When diamond cubic Sn (biaxial ε$_{∥}$ = -1.5%, (001) plane) is calculated with GFN1-xTB (tight binding), the softest optical mode frequency at q = 0 (negative if unstable) is 213.2 1/cm.
We ran r2SCAN meta-GGA on Lu (space group P6$_{3}$/mmc) (at 2 gigapascals) (remark: doubtful) and found that its average v$_{F}$ is 3.196 10⁵ m/s.